Calculated properties

Task: estimate the PBEsol result for CuVO$_{3}$ (Im-3, cubic).
Answer: D(E) averaged from about 0.4 eV below to about 0.4 eV above E$_{F}$ 0.552 states/eV per atom